Computed values

[r2SCAN] BaAu2SiSe4 (I222), neutral Si-on-Au antisite, 32-atom cell: calculated largest energy gap near the Fermi level = 0.370 eV, calculated E_gap (HOMO-LUMO) = 0.291 eV
[PET-OMAD-S (machine-learned potential)] MgZnAl (P31m), neutral Al-on-Zn antisite (next to 3 Al and 6 Mg), 27-atom cell, from the pure elements: formation energy E_f = 0.4 eV
[r²SCAN+D3(BJ)] Mo3VSe5Te3 (Pm): average distance d_avg from Mo to the 6 nearest atoms = 2.602 angstrom
[r2SCAN] L12 Ag3In, substitutional Pd on the In site, 1 in 8 (remark: doubtful): substitution energy = -0.3 eV
[HSE06] InGaTe3 (P21/c): ΔHf = -0.4 eV atom⁻¹
[PET-MAD-S 1.6 (machine-learned potential)] Fr2Cs2CuBr3 (Cmmm): G_VRH = 5.21 GPa, Young's modulus (Voigt–Reuss–Hill average) = 13.31 GPa, ω_max(Γ) of the simulation cell = 79.30 cm⁻¹, Fr4CuBr3–Cs4CuBr3 mixing energy (Cmmm endmembers as reference) = -12.77 meV per atom, ν (Hill average) = 0.278, isotropic aggregate VP = 1.978 km s⁻¹
[HISS] La4Zn3Si5 (P-6m2): DOS within ~0.4 eV of EF = 0.363 states/eV per atom
[r2SCAN] cubic aluminum fluoride: calculated largest energy gap near the Fermi level = 8.660 eV, calculated E_gap (HOMO-LUMO) = 8.660 eV [experiment: AlF3 (R-3c): band gap 11.0 eV (approximate value)]
[r²SCAN+rVV10+SOC] La4PtAu2Pb (Cm) (remark: doubtful: it includes the strain energy of another functional's geometry): La4Au3Pb–La4Pt3Pb mixing energy (Pmm2 endmembers as reference) = -0.675 meV per atom
[HSE06] IrPdPtAgO6 (R3) (remark: doubtful): calculated band gap = 0.5 eV
[PBEsol] CsCu5Se3(100) surface (Pmma), 14.9 Å film: work function = 4.2 eV
[r²SCAN+rVV10] SnGe2(110) surface (Imma), 4.0 Å film, hydrogen-capped: ionisation energy = 5.8 eV
[HSE06] NbReS2Te2 (Imm2), neutral Te-on-S antisite (next to 1 Nb and 2 Re), 36-atom cell: DOS within ~0.4 eV of EF = 0.400 states/eV per atom
[PET-OMat-S (machine-learned potential)] Zr5NbC6 (C2/m), neutral B interstitial, 36-atom cell, from the pure elements: formation energy E_f = 2.1 eV
[r2SCAN] MgIrGe (P-62m), (10-10) surface, 11.4 Å film: nearest-neighbor distance averaged over all atoms = 2.536 angstrom, slab thickness between the outermost nuclei = 10.38 angstrom, shortest nearest-neighbor distance = 2.429 angstrom
[SG4] Ca2AlF8, slab model of the (100) surface, about 13 Å thick (on the ordered crystal's own axes), with Mg for the outermost Ca: calculated band gap = 0.0 eV
[HISS] RuIrCo3 (Imm2), (010) surface, 7.1 Å film: DOS within ~0.2 eV of EF = 0.305 states/eV per atom, DOS spin polarization near EF = -25.47 %, largest local magnetic moment (spin contribution) = 2.180 Bohr magnetons
[HSE06] CsAsH2 (Cm): shortest nearest-neighbor distance = 1.528 angstrom
[AK13] Sr2ZrO4 (Pbam), As substituting for O (5-fold site), 1 in 16: calculated largest energy gap near the Fermi level = 1.655 eV, calculated E_gap (HOMO-LUMO) = 1.655 eV
[HSE12s] NbNi2Si2 (I4/mmm), neutral Nb-on-Ni antisite, 25-atom cell: DOS within ~0.4 eV of EF = 0.302 states/eV per atom
[LDA] A15 Cr3Ge, substitutional Co on the Ge site, 1 in 8 (remark: doubtful: it includes the strain energy of another functional's geometry): substitution energy = 0.9 eV
[AM05] RuCuZn2 (C2/m): DOS within ~0.4 eV of EF = 0.547 states/eV per atom
[r2SCAN] Co2Ni3(10-11) surface (R-3m), 8.4 Å film: work function = 4.6 eV
[PET-OMat-S (machine-learned potential)] Sn4Ge3Si5 (Pm), Bi substituting for Sn (next to 2 Si and 2 Sn), 1 in 8: substitution energy = 0.7 eV
[PBEsol] Cs2NaTiBr6, slab model of the (110) surface, about 8 Å thick, with Cl for the outermost Br: electron affinity χ = 3.7 eV
[PET-OMAD-S (machine-learned potential)] TiNb3Ga2(100) surface (Cmmm), 10.7 Å film: surface energy σ = 2.1 J/m2
[HSEsol] Sb2AsS2 (C2/m): calculated band gap = 0.5 eV
[HSE06] Zr2Pt2AlBi (Fdd2): calculated largest energy gap near the Fermi level = 1.291 eV, calculated E_gap (HOMO-LUMO) = 1.291 eV
[r²SCAN+D3(BJ)] Hf3VSe6Te2 (Pm): DOS within ~0.4 eV of EF = 0.323 states/eV per atom, DOS spin polarization near EF = 52.87 %, largest local magnetic moment (spin contribution) = 1.657 Bohr magnetons
[r²SCAN+SOC] TiRh8(110) surface (I4/mmm), 22.8 Å film: work function = 4.8 eV
[SG4] Pt2Cu3Al4 (P2/m): DOS within ~0.4 eV of EF = 0.359 states/eV per atom
[PBEsol] CaLa2Te3(10-10) surface (P-3m1), 3.9 Å film: work function = 3.8 eV